First-principles data

When interstitial-type O defect near the boundary of non-crystalline SiO2 on non-crystalline InGaZnO4 (1.8 Å into the amorphous SiO2 from interface 1, bonded to 2 Si at charge +2, bonded to 2 Si at charge -2) is calculated with HSE06 hybrid DFT (remark: one site in one model; shallow levels aren't counted; includes a wider rearrangement of the stack; the defect moves or rebonds away from this site; its depth differs with its charge), the equilibrium trap charge state with E_F at E_v of a-InGaZnO4 is 2 e and the q at E_F = E_CBM of amorphous InGaZnO4 is -2 e.
We ran HISS on substitutional carbon (C_O) near the interface in an amorphous HfO2-on-InGaZnO4 stack, both layers amorphous (3.7 Å into the amorphous InGaZnO4 from interface 2) (remark: one site in one model; shallow levels aren't counted; includes a wider rearrangement of the stack) and found that its equilibrium trap charge state with E_F at E_v of a-InGaZnO4 is 6 e and its q at E_F = E_CBM of amorphous InGaZnO4 is 4 e.
When interstitial O near the interface of amorphous Al2O3 on amorphous InGaZnO4 (4.4 Å into the amorphous InGaZnO4 from interface 1, bonded to 2 O at charge +2, bonded to 2 Ga + 1 Zn at charge -2) is calculated with HSE06 hybrid DFT (remark: one site in one model; shallow levels aren't counted; includes a wider rearrangement of the stack; the defect moves or rebonds away from this site; its depth differs with its charge), the equilibrium trap charge state with E_F at E_v of a-InGaZnO4 is 2 e and the q at E_F = E_CBM of amorphous InGaZnO4 is -2 e.